| Crystal | Symmetry | Method | Shear modulus [GPa] | E-modulus [GPa] |
|---|---|---|---|---|
| La3AlO6 | Cmc21 | r²SCAN+U | 49 | 130 |
| VCoIr | P63/mmc | r2SCAN meta-GGA | 146 | 369 |
| Ba8Mn8O23 | Amm2 | r²SCAN+U | 46 | 119 |
| rhombohedral Cr2S3 | - | r2SCAN meta-GGA | 56 | 133 |
| Ni5Mn2Ge | #123 | r2SCAN meta-GGA | 81 | 211 |
| cementite-type Co3C | - | r2SCAN meta-GGA | 72 | 198 |
| CoNb2P6O21 | #14 | r²SCAN+U | 45 | 97 |
| V2Mg3O8 | #64 | r2SCAN meta-GGA | 71 | 177 |
| K2Cu(CO3)2 | Fdd2 | r²SCAN+U | 15 | 40 |
| Sn3Ti5 | #193 | r2SCAN meta-GGA | 54 | 139 |
| CoAl2 | Fd-3m | r2SCAN meta-GGA | 83 | 209 |
| LiScGe | P4/nmm | r2SCAN meta-GGA | 49 | 117 |